r2SCAN+rVV10 predicts that the band of the umbrella of CH3 bonded to C (mixed with the wag of CH2 bonded to C and N; 2 modes per cell) at the reacting site before the step (O)2Hf(NEtMe)2* + H2O → (O)2Hf(NEtMe)(OH)* + HNEtMe (earlier: Hf(NEtMe)4 binds at O-H and loses NEtMe as HNEtMe, then the grafted group loses NEtMe as HNEtMe to another O-H) on amorphous SiO2 with 4.1 OH per nm² (1.5 nm² cell) (remark: such values missed their lab check in r2SCAN+rVV10; one small patch, and a learned potential made the glass) has an intensity-weighted band center in the harmonic approximation of 1389 1/cm.
rev-vdW-DF2 gives the band of the Mo-O stretch of O bonded to Mo and W (mixed with the W-O stretch of O bonded to Mo and W; one mode per cell) at the reacting site after the step MoO2Cl2 → MoOCl2* + O* on bare (110)-oriented W (1.1 nm² cell) (remark: such values missed their lab check in r2SCAN+rVV10; the product may have lower forms) a ν̃_harm of 618 1/cm.
rev-vdW-DF2 predicts that the band of the Ga-O stretch of OH bonded to Ga (one mode per cell) at the reacting site before the step O-H* + Si2Cl6 → O-Si(SiCl3)Cl2* + HCl (SiCl3 = trichlorosilyl) on amorphous InGaZnO4 surface with 6.9 OH groups per nm² (1.2 nm² cell) (remark: such values missed their lab check in r2SCAN+rVV10; one small patch, and a learned potential made the glass) has a ν̃_harm of 641 1/cm.
rev-vdW-DF2 predicts that the band of the bend of CH bonded to two C (mixed with the C-C stretch of CH bonded to two C; the 2nd highest in wavenumber of 9 such; one mode per cell) at the reacting site after the step Si-H* + SiPh(OMe)3 → Si-SiPh(OMe)2* + MeOH on Si(100)-(2×1), with one H on each dimer atom (1.2 nm² cell) (remark: the product may have lower forms) has a ν̃_harm of 1419 1/cm.
r²SCAN predicts that a Si-for-Sb substitution neighboring H in an interstitial position in zinc-blende GaSb (charge 0, C3v symmetry, local vibrational mode: the 4th highest of 4) has a ν_harm of 301 1/cm and an ω_harm (defect ²⁸Si → ³⁰Si) of 293 1/cm.
PBEsol at r2SCAN's lattice predicts that a Ga-for-Zr substitution neighboring a Si-for-Zr substitution in monoclinic ZrO2 (P2_1/c) (charge -1, C1 symmetry, local vibrational mode: the highest of 3) (remark: its lab check passed, but had no case like this) has a ν_harm of 860 1/cm.
rev-vdW-DF2 gives the band of the antisymmetric N-C stretch of CH3 bonded to N (mixed with the rock of CH3 bonded to N; one mode per cell) at the reacting site before the step NMe2* + H* → HNMe2 (earlier: HNMe2 dissociates at a bond to H) on bare Mo(110) (1.1 nm² cell) (remark: such values missed their lab check in r2SCAN+rVV10) a ν̃_harm of 1080 1/cm.
RPBE at r2SCAN's lattice gives a Mg-for-In substitution neighboring an O-for-P substitution in zinc-blende InP (charge 0, C3v symmetry, local vibrational mode: the 2nd highest of 4, 2-fold degenerate, in a phonon gap) (remark: its lab check passed, but had no case like this) a harmonic mode frequency ω (64-site supercell, Brillouin zone sampled at one point) of 262 1/cm.
r2SCAN+rVV10 gives the band of the Zn-O stretch of OH bonded to Zn (4 modes per cell) on hydroxylated wurtzite ZnO(10-10) surface with 3.0 terminal OH, 3.0 bridging OH and 3.0 adsorbed H2O per nm² (1.3 nm² cell) (remark: such values missed their lab check in r2SCAN+rVV10) an intensity-weighted band center in the harmonic approximation of 482 1/cm and a harmonic vibrational frequency upon H-to-D isotopic substitution of 465 1/cm.
rev-vdW-DF2 predicts that the band of the antisymmetric deformation of CH3 bonded to Ru and Si (the lower in wavenumber of 2 such; 2 modes per cell) at the reacting site before the step SiMe3* → SiMe2* + Me* (earlier: SiMe3(NMe2) dissociates at its bond to NMe2) on bare (0001)-oriented Ru (1.0 nm² cell) (remark: such values missed their lab check in r2SCAN+rVV10) has an intensity-weighted band center in the harmonic approximation of 1291 1/cm.
GGA-PBEsol predicts that the band of the C-C stretch of CH3 bonded to C (one mode per cell) at the reacting site after the step O-SiMe3* + ZnEt2 → O-ZnEt* + SiMe3Et (earlier: SiMe3(NMe2) binds at O-H and loses NMe2 as HNMe2) on hydroxylated alpha-Al2O3 (0001) carrying 15.3 × 10¹⁴ bridging OH/cm² (1.4 nm² cell) (remark: such values missed their lab check in r2SCAN+rVV10; another conformer than in r2SCAN+rVV10; the product may have lower forms) has a ν̃_harm of 1011 1/cm.
PBEsol at r2SCAN's lattice gives a N-for-P substitution neighboring a P monovacancy in zinc-blende GaP (charge +1, C1 symmetry, local vibrational mode: the 3rd highest of 3) a harmonic mode frequency ω (64-site supercell, Brillouin zone sampled at one point) of 416 1/cm.
r2SCAN+rVV10 predicts that a gain peak (mostly the antisymmetric C-H stretch of CH3 bonded to C) in the infrared difference spectrum (after less before, reacting groups only, field normal to the surface, 20 cm-1 line width) of the step Ru(EtCp)2 → C14H17Ru* + H* (Ru(EtCp)2 dissociates at a C-H bond of an ethyl's CH3) on bare (111)-oriented Ir (1.0 nm² cell) (remark: such values missed their lab check in r2SCAN+rVV10; the product may have lower forms) has a ν̃_harm of 3067 1/cm.
RPBE at r2SCAN's lattice gives a Ti-for-Hf substitution neighboring H in an interstitial position in monoclinic HfO2 (charge 0, C1 symmetry, local vibrational mode: the highest of 3, mainly a stretch of O-H) (remark: rough, as the stretch pulls hard on its neighbours) a ν_harm of 3254 1/cm.
r2SCAN+rVV10 gives a gain peak (mostly the bend of NH bonded to two Si) in the infrared difference spectrum (after less before, reacting groups only, field normal to the surface, 20 cm-1 line width) of the step N-H* + SiPh(OMe)3 → N-SiPh(OMe)2* + MeOH on (0001)-oriented β-Si3N4 with 6.0 NH2 and 6.0 NH surface species per nm² (1.5 nm² cell) (remark: such values missed their lab check in r2SCAN+rVV10; the product may have lower forms) a ν̃_harm of 1237 1/cm.
PBEsol at r2SCAN's lattice predicts that a N-for-O substitution neighboring H in an interstitial position in argutite (GeO2) (charge +1, Cs symmetry, local vibrational mode: the 2nd highest of 3, a bend or wag of H across its bond to O) has a ν_harm of 1256 1/cm.